HSE06 run on silicon, interstitial Fe complexed with an Al substitutional, charge +1, spin 2, about Cs symmetry, nucleus: Si with 4 Si at 2.34 to 2.41 Å and 1 Fe at 2.47 Å, 2.47 Å from the atom with the most spin, mean of 2 alike finished: atomic spin population (Voronoi partitioning) = 0.038 electrons, s-projected spin magnetization within the atom's PAW sphere = -0.001 electrons, p-projected spin magnetization within the atom's PAW sphere = 0.012 electrons, atomic d spin population ρ_d (PAW sphere) = 0.004 electrons
PBEsol on HSE06 geometries run on 4H-SiC (space group P63mc), N on C's site next to a vacancy of Si, 4H polytype, charge 0, spin 3/2, on the hexagonal site of C and the quasi-cubic site of Si, about Cs symmetry, nucleus: Si with 4 C at 1.84 to 1.89 Å, 1.84 Å from the atom with the most spin, mean of 3 alike (remark: a state with opposed spins is lower; not HSE06's ground state) finished: atomic spin population (Voronoi partitioning) = 0.014 electrons